ordered Sr1.75Ca0.25As (R3m, #160), same cell size and shape as Sr7CaP4; PET-MAD-S 1.6 (machine-learned potential) (remark: without LO-TO splitting); highest phonon wavenumber at q = 0 (without LO–TO splitting) 199 cm-1
In3Al2Ga2SbAs6 (Cm, #8); PBEsol; aggregate compressional wave velocity V_P 4.474 km/s; shear sound speed (polycrystalline) 2.496 km/s; Debye temperature (elastic) 280.4 K